## m-ZrO2, substitutional Sr on the Zr site, spin magnetic moments of 1 and 0 μB in charge states -1 and -2, respectively
HISS results
remark: one charge is never the lowest (negative U); the host also self-traps holes; such values missed their lab check
vertical emission energy for radiative capture of a hole by the defect in charge state -2: 0.07 eV
vertical hole photoionization energy of the defect in charge state -1: 3.34 eV

## monoclinic HfO2, substitutional Ba on the Hf site adjacent to substitutional F on the O site, oxygen site having 3 hafnium neighbours, mean distance 2.08 Å, excess of spin-up over spin-down worth 0 μB at charge +1 and 1 μB at charge 0
DD-r²SCAN results
remark: one charge is never the lowest (negative U); such values missed their lab check
photon energy of vertical emission on electron capture at charge +1, if radiative: 0.65 eV